DFT results

At the PET-MAD-S 1.6 (machine-learned potential) level, Al4In2As5Sb in P3m1, no. 156 shows an E_f of -0.4 eV/atom.

According to PBE+U, AuNi2Gd3 in Pnma, no. 62 has an E_f of -0.5 eV/atom.

According to rev-vdW-DF2, MnGeO2 in Cmc2_1, no. 36 has a maximum atom-resolved spin moment of 4.114 Bohr magnetons.

According to r2SCAN, pyrite-type GeN2 in Pa-3, no. 205 (+1% biaxial strain in the (001) plane, other dimensions held) has a hole conductivity effective mass (directional harmonic mean) of 0.523 m0, a ΔE vs. the undeformed cell of 3.117 meV per atom and an average in-plane stress (tensile positive) of 6.403 GPa.

At the vdW-DF-C09 level, ScTaMo4 in C2/m shows a density of electronic states g(E) within roughly 0.2 eV on either side of the Fermi level of 0.749 states/eV per atom.

At the PBEsol level, CoNbGe in Pnma, no. 62 shows a volume per atom of 14 A^3/atom.

At the optB88-vdW level, C8H32B6CrO2 in P2_1/c, no. 14 (at 3 GPa) (remark: not the ground state; doubtful: the run may have ended in a false, metastable or unconverged electronic or spin state) shows a magnetic moment of 0.0 Bohr magnetons per atom.

At the rVV10 level, C30H18 in C2/c (at 2 GPa) shows an electron effective mass m* of 0.96 m0.